Computed values

formula; case; theory; remark; result
the reaction C2H2* → 2 CH* on Rh(100); -; harmonic transition-state theory on optB88-vdW//rev-vdW-DF2; the same calculation in rev-vdW-DF2 missed its lab check on barriers; "log10 of the forward rate constant in s⁻¹ (200 °C) -0.3; log10 of the forward rate constant in s⁻¹ (300 °C) 2.1; log10 of the forward rate constant in s⁻¹ (400 °C) 3.7; log10 of the backward rate constant in s⁻¹ (300 °C, per site at unit coverages) -2.4; log10 of the reaction probability per collision from the gas (300 °C) 0.0"
bond-breaking step CH3CH2OH* → CH3CH2O* + hydrogen adatom on ruthenium (0001) with a preadsorbed CH2CHCH2 density of 2.9 nm⁻²; simulation cell of 1.02 nm² in the surface plane; harmonic transition-state theory on RPBE//rev-vdW-DF2; the reactant is unbound in this method, so this means little; "log10 of the forward rate constant in s⁻¹ (200 °C) 7.3; log10 of the forward rate constant in s⁻¹ (300 °C) 8.2; log10 of the forward rate constant in s⁻¹ (400 °C) 8.8"
dissociation of adsorbed CH3CH2I into adsorbed CH3CHI and H on Mo(110) with 2.3 preadsorbed Cp ligands per nm²; simulation cell of 1.75 nm² in the surface plane; harmonic transition-state theory on rev-vdW-DF2; "this method missed its lab check on clean surfaces' barriers; only an estimate, as no saddle converged; may be too fast, as any rise to the separated fragments isn't counted; a reactant or product has no intact minimum; further bonds break past the saddle"; "log10 of the forward rate constant in s⁻¹ (200 °C) 10.4; log10 of the forward rate constant in s⁻¹ (300 °C) 10.7; log10 of the forward rate constant in s⁻¹ (400 °C) 10.9"
N2H4* dissociation to 2 NH2* on Ir(111) pre-covered with 7.8 F atoms/nm²; simulation cell of 1.03 nm² in the surface plane; harmonic transition-state theory on r2SCAN+rVV10//rev-vdW-DF2; the same calculation in rev-vdW-DF2 missed its lab check on clean surfaces' barriers; "log10 of the forward rate constant in s⁻¹ (200 °C) 5.3; log10 of the forward rate constant in s⁻¹ (300 °C) 6.8; log10 of the forward rate constant in s⁻¹ (400 °C) 7.9; log10 of the backward rate constant in s⁻¹ (300 °C, per site at unit coverages) 5.6"